Simulation summary

[HISS] Al on Si's site with added H near the interface of nitrided SiO2 on the polar faces of 4H-SiC, 5.8 Å into the 4H-SiC from interface 1, the Si face, (0001), of 4H-SiC against nitrided SiO2 (remark: one site in one model; one charge is only metastable; the same calculation in HSE06 missed its lab check): 0/-1 trap level above the valence band edge of 4H-SiC = 3.99 eV